Calculated properties

r2SCAN+rVV10 gives Ag2ZnI4 (I-4, no. 82) a volume per atom of 34.3 Å³/atom. r2SCAN+rVV10 gives (NO)(AsF6) (I213, no. 199) a heat of formation of -1.80 eV atom⁻¹. r2SCAN+rVV10 predicts that ZnAlAsSe (P3m1, no. 156) has a heat of formation of -0.71 eV atom⁻¹. r2SCAN+rVV10 gives hexagonal ZnIn2S4 (P-3m1, no. 164) a shear modulus G of 16 GPa and an E-modulus of 43 GPa. HSE06 hybrid DFT gives BaOsIrB2 (Cccm, no. 66) a calculated bandgap of 0.00 eV. r2SCAN meta-GGA gives BeGaBO4(11-20) (R3, no. 146) a γ_surf of 1.30 J m-2. strained cells' levels (r2SCAN, without spin-orbit coupling) gives AlSbTe (Pnma, no. 62) (temperature: 600, bands: hse06, carriers: electrons, doping: 19) an electron deformation potential of 3.5 eV. GGA-PBEsol predicts that MoTc2Si(100) (P4/mmm, no. 123) has a γ_surf of 2.53 J m-2.